Within r²SCAN, Mn4Ga3Ge (R3, no. 146) is found to have a net magnetization of 0.00 μB per atom.
YSe2F (Cmcm) was studied in r2SCAN+rVV10, where its net magnetization equals 0.00 μB per atom.
Within r²SCAN, SrTiInSi2 (Pmn21) is found to have a net magnetization of 0.00 μB per atom.
Within r2SCAN+rVV10, Ag2CuSeO4 (P-1, no. 2) is found to have a net magnetization of 0.00 μB per atom.
MgV2S4 (Fd-3m) was studied in r2SCAN+rVV10 (remark: the magnetic order is undecided), where its net magnetization equals 0.57 μB per atom.
Within r2SCAN+U, RhVOF4 (Cc) (remark: the magnetic order is undecided) is found to have a net magnetization of 0.29 μB per atom.
PaSc3Ir4Sb4 (P-43m, no. 215) was studied in r²SCAN, where its net magnetization equals 0.00 μB per atom.
Re2Co21B6 (Fm-3m, no. 225) was studied in r²SCAN, where its net magnetization equals 0.82 μB per atom.